First-principles data

r2SCAN ΔSCF run on cubic Sc2O3 (Ia-3, #206), F–vacancy complex (F_O–Vac_Sc), charge -2, on the Sc site with 6 O at 2.12 Å, atom: F with 3 Sc at 2.11 to 2.24 Å and 2 O at 2.63 to 2.65 Å, part of the defect (remark: such values missed their lab check, which had only other elements) finished: ΔE_B(F 1s) relative to F_O (q = +1) = -1.37 eV, initial-state contribution to the F 1s core-level shift relative to substitutional F on the O site in charge state +1 = -1.40 eV, core-hole screening contribution to the F 1s binding-energy shift with respect to substitutional F_O with charge +1 = 0.03 eV
r2SCAN+rVV10 on r2SCAN geometries run on Rh_i in amorphous GeSe, mean over the most stable site of each cell (remark: not checked against measurements; a learned potential made the glass) finished: trap level E_t − E_v (+1/+3) = 0.10 eV, trap level E_t − E_v (0/+1) = 0.48 eV
PBEsol run on 2×1 reconstruction of clean Si0.5Ge0.5(001), band of the rock of CH3 bonded to Si (mixed with the wag of SiH2 bonded to C and Si; 2 modes per cell) at the reacting site after the step SiH3CH3(g) → SiH2CH3* + H* (at the two atoms of one dimer (bare Si and bare Si)), lateral cell size 2.5 nm² (remark: the product may have lower forms) finished: intensity-weighted band center in the harmonic approximation = 822 cm⁻¹
LAK on r2SCAN geometries run on amorphous ternary oxide containing indium and gallium in a mole ratio of 1 to 5, O atom (bonded to 1 In and 2 Ga; 2.90 Å from the defect) at an O vacancy holding one H (charge +1; as H on metal; the missing O was bonded to 1 In and 2 Ga; nearest metals Ga at 1.8 Å, In at 2.3 Å, Ga at 3.0 Å, Ga at 3.6 Å and Ga at 3.7 Å) (remark: such values missed their lab check; a learned potential made the glass; includes a lasting rearrangement of the glass; the sign means little, as η is near 1) finished: nuclear quadrupole coupling constant C_Q of ¹⁷O = -4.46 MHz
PBEsol run on α-cristobalite SiO2(101) surface with 4.9 single silanol groups per nm², band of the symmetric C-H stretch of CH3 bonded to Si (2 modes per cell) at the reacting site after the step O-H* + SiMe3(OEt) → O-SiMe2(OEt)* + CH4, lateral cell size 1.6 nm² (remark: not checked against measurements; the product may have lower forms; rough, from few k-points) finished: integrated IR absorption intensity per cell, summed over both in-plane polarisations = 5.7 km/mol
r2SCAN run on rutile GeO2 (P42/mnm), N on O's site next to interstitial H, charge 0, Cs symmetry, atom: the defect's N, with 1 H and 3 Ge as neighbours finished: highest single-atom vibrational wavenumber with all other atoms frozen = 979 cm⁻¹, Einstein-oscillator wavenumber ν̃_E for one atom vibrating along its second-stiffest axis in an otherwise rigid lattice = 798 cm⁻¹, single-atom vibrational frequency in the softest direction with all other atoms frozen = 695 cm⁻¹
ωB97X-D3(BJ) run on the gas-phase oxidative addition Rh(CH2CHCH2)(CO)2 + N2H4 → Rh(CH2CHCH2)(NH2)2(CO)2 (remark: a species has a lower, rearranged form) finished: charge on the rhodium centre in the product by Hirshfeld partitioning = 0.43 e
PBEsol on HSE06 geometries run on wurtzite ZnO (P63mc, #186), Cu–In complex (Cu_Zn–In_Zn), charge +1, spin 1/2, about C1 symmetry, nucleus: In with 4 O at 2.03 to 2.06 Å, part of the defect, 3.39 Å from the atom with the most spin finished: NQCC of ¹¹⁵In = -66.4 MHz, N↑ − N↓ in the atom's Voronoi cell = -0.001 electrons
r2SCAN run on P at the Σ19 (331)[1-10] symmetric tilt grain boundary in fcc Cu, one solute atom per 1.11 nm² (remark: only its sign was checked against measurements) finished: Rice-Wang ΔW_sep per solute, most favorable free-surface site on either side of the fracture (< 0 embrittling) = -0.89 eV, areal change in separation energy caused by the solute, for the most favorable site on either fracture surface = -0.13 J/m2
RPBE ΔSCF on r2SCAN+rVV10 geometries run on clean Pt(111) surface, O atom (in C5O5W; bonded to C; O-C 1.13 Å) of the adsorbed product of the step W(CO)6 → W(CO)5* + CO*, adsorbate coverage of 0.94 per nm² (remark: its lab check passed, but had no case like this; the program warned about the relaxation's electronic state; the product may have lower forms; a charge-transfer final state, so the main line may lie higher) finished: O 1s core-level binding energy relative to E_F (calibrated against one experimental peak) = 532.58 eV
HSE06 run on ordered Hf0.5Zr0.5O2 (P21, #4), Mn replacing Zr, ordered compound, μ_i set to the pure elements (remark: a hybrid suits this metal reservoir poorly; not checked against measurements) finished: formation energy E_f of the defect with charge -2 for a Fermi level at the top of the valence band = 11.09 eV
one-shot HSE06 on r2SCAN+rVV10 orbitals and geometries run on free-standing β-Ga2O3 (100) slab (C2/m phase) with 6 cation layers, indexed on a 12.2 × 3.0 × 5.8 Å cell, 2×1 cell, bare, doped with 1 Sn for Ga and 1 N for O per 35 Å² cell, dopants in the second cation layer (remark: not checked against measurements) finished: solution energy (taking up rutile SnO2 and NH3 and giving off β-Ga2O3 and H2O) = 1.526 eV per Sn
optB88-vdW on rev-vdW-DF2 geometries run on theta-TaN(0001) terminated by Ta, ordered monolayer of the amine C10H6F17N (R-NH2 → RNH2*, R = 1H,1H,2H,2H-perfluorodecyl), Γ = 2.69 molecules nm⁻², 1/cell (remark: not checked against measurements; the uncoated surface has a lower, rebuilt form) finished: reaction energy per molecule relative to the uncoated surface and gas-phase molecules (negative = favorable) = -2.32 eV
HISS run on one N atom replacing one O atom in amorphous In-Ga-Zn oxide (In:Ga:Zn atomic ratio 1:2:1), averaged over sites (remark: a learned potential made the glass; not checked against measurements, and a related check on crystals missed; a single hole may be bound too weakly) finished: effective U of the defect = 0.35 eV
harmonic transition-state theory on optB88-vdW//rev-vdW-DF2 run on reaction Ir(C2H4)2(Cp)* → Ir(cyclo[CCHCHCHCH])(C2H4)2* + H* on Ir(111) precovered with 1.9 (Cp) per nm², simulation cell of 1.61 nm² in the surface plane (remark: the same calculation in rev-vdW-DF2 missed its lab check on clean surfaces' barriers; the layer has a lower arrangement that the search missed; the barrier may be too high, as the path starts above the reactants' lowest state; may be too fast, as any rise to the separated fragments isn't counted) finished: log10 of the forward rate constant in s⁻¹ at 200 °C = 7.9, log10 of the forward rate constant in s⁻¹ at 300 °C = 8.7, log10 of the forward rate constant in s⁻¹ at 400 °C = 9.2
r2SCAN + T-matrix run on diamond cubic Si (Fd-3m), N on Si's site, charge -1, N relaxed off the site (remark: not checked against measurements) finished: lowest phonon scattering resonance frequency (sharp or broad) from phase-shift analysis = 7.0 THz
HSE06-D3(BJ)//r2SCAN+rVV10 with a ωB97M-V cluster correction run on (000-1) face of 4H-SiC with one hydrogen atom bonded to every surface carbon atom, etch step (*Si)CH3 + *Si-H → *Si-*Si + CH4(g) (CH4 leaving, with a neighbour's H; once the site has reacted with 2 H2), periodic slab with a lateral area of 0.98 nm² (remark: not checked against measurements; may include the relief of strain in an etched pit; on the hexagonally stacked one of this polytype's two terraces; other bonds change too) finished: ΔE_rxn to the adsorbed (pre-desorption) products = -0.78 eV
LDA run on HfO2:(La,Ta) in the polar Pca2₁ phase, on 6.25% and 6.25% of cation sites respectively, (001) epitaxial film, +2% biaxial strain, alloy modeled by one Hf28La2Ta2O64 SQS, polarization reversal of 32 formula units along the lowest path found without constraints (remark: not checked against measurements; the path passes a structure below both polar states) finished: activation barrier for ferroelectric switching = 19.9 meV per formula unit
rev-vdW-DF2 on r2SCAN+rVV10 geometries run on amorphous-phase InGaZnO4, reaction Zn-O + NH3 → Zn-NH2 + H-O of one molecule with one Zn-O bond, one 1.97 Å bond picked as representative, attacked Zn with 5 O and leaving O with 1 Ga + 1 Zn + 1 In at 99°/126° to the bond (remark: barely checked against measurements; a learned potential made the glass; other bonds change too; probably about 0.2 eV too low, to judge by coupled cluster on molecules; the search is unsure in glasses with a metal; includes the molecule's move from another atom, where it may react more easily; the attacked bond doesn't fully break) finished: transition-state energy above the molecule's lowest state beside the bond = 1.32 eV
HSE06 run on interstitial carbon near the 4H-SiC(1-100)/SiO2 interface, at a depth of 1.0 Å in amorphous SiO2 from interface 2, first shell of 1 C + 3 Si for defect charge +2 and 1 C + 2 Si for -2 (remark: one site in one model) finished: total spin magnetization in charge state -1 = 1 Bohr magnetons, shortest bond length of the C atom, to O, charge state -1 = 1.315 Å, intrinsic atomic orbital (IAO) partial charge of C in charge state -1 = -0.17 e, Hirshfeld spin population of the most spin-polarized atom, C, charge state -1 = 0.42 Bohr magnetons
HSE06 on r2SCAN+rVV10 geometries run on 6-layer stack of BN in Ab Bc Ab Bc Ca Bc stacking, stacking sequence read from the bottom up, capital letters denote anions (remark: not checked against measurements) finished: difference in mean electrostatic potential at the atomic sites (layer 2 minus layer 1, counted from the bottom) = 130.8 mV, difference in mean electrostatic potential at the atomic sites (layer 3 minus layer 2, counted from the bottom) = -109.8 mV, difference in mean electrostatic potential at the atomic sites (layer 4 minus layer 3, counted from the bottom) = 115.9 mV, difference in mean electrostatic potential at the atomic sites (layer 5 minus layer 4, counted from the bottom) = 112.9 mV, difference in mean electrostatic potential at the atomic sites (layer 6 minus layer 5, counted from the bottom) = -130.3 mV
PBEsol run on Ce-doped polar orthorhombic HfO2 (Pca2₁) with Ce on 12.5% of cation sites, lattice-matched to the polar phase's (001) plane under -2% biaxial strain, own minimum-energy orientation, cation disorder from a single Hf28Ce4O64 SQS (remark: not checked against measurements) finished: min(a_pc, b_pc, c_pc) = 4.970 Å, b_pc (a_pc ≤ b_pc ≤ c_pc) = 5.160 Å, longest pseudocubic lattice constant = 5.290 Å
rev-vdW-DF2 run on C2* on Al-terminated NiAl(100) finished: shortest C–Al bond length between adsorbate and surface = 1.98 Å, shortest C–Ni bond length between adsorbate and surface = 2.29 Å, C–C bond distance in the adsorbate = 1.38 Å
r2SCAN+rVV10 run on short-circuited Al(111)/wurtzite AlN(0001)/Al(111) capacitor, 8 cation planes thick, fcc Al strained to fit the film, abrupt single-domain model, polarized from bottom to top, with one N vacancy in the layer of cation plane 2 from the bottom, one per 58 Å², neutral cell, planes counted from the interface that the polarization points away from (remark: not checked against measurements; an electrode reconstructed) finished: out-of-plane polar cation–anion displacement δ_z in cation plane 1 = 0.51 Å, out-of-plane polar cation–anion displacement δ_z in cation plane 2 = 0.58 Å, out-of-plane polar cation–anion displacement δ_z in cation plane 3 = 0.60 Å, out-of-plane polar cation–anion displacement δ_z in cation plane 4 = 0.60 Å, out-of-plane polar cation–anion displacement δ_z in cation plane 5 = 0.60 Å, out-of-plane polar cation–anion displacement δ_z in cation plane 6 = 0.60 Å